Computed values

formula & symmetry & theory & formation energy [eV/atom] \\
\hline
Ga7BN8 & Pm & PET-OMAD-S (machine-learned potential) & -0.62 \\